Calculated properties

reaction Al(N(CH3)2)2(MeCp)* → Al(N(CH3)2)2* + (MeCp)* on Al/Sc-terminated Al3Sc(111)
functional: harmonic transition-state theory on optB88-vdW//rev-vdW-DF2
remark: the same calculation in rev-vdW-DF2 missed its lab check on barriers
log₁₀ of the forward rate constant kf (s⁻¹) at 200 °C: 10.1
log₁₀ of the forward rate constant kf (s⁻¹) at 300 °C: 10.8
log₁₀ of the forward rate constant kf (s⁻¹) at 400 °C: 11.3
log₁₀(k_−1/s⁻¹), reverse step, per site with θ = 1 for each reacting adsorbate, T = 300 °C: 2.9
log₁₀ of the surface reaction probability per collision from the gas phase at 300 °C: 0.0

reaction cyclo[CCHCHCHCHCHCHCH]* → CHCHCHCHCCHCHCH* on Al-terminated θ-CuAl2(001)
functional: harmonic transition-state theory on RPBE//rev-vdW-DF2
remark: the surface itself rearranges
log₁₀ of the forward rate constant kf (s⁻¹) at 200 °C: -1.1
log₁₀ of the forward rate constant kf (s⁻¹) at 300 °C: 1.3
log₁₀ of the forward rate constant kf (s⁻¹) at 400 °C: 3.0
common logarithm of the rate constant of the back reaction in s⁻¹ at 300 °C: -1.5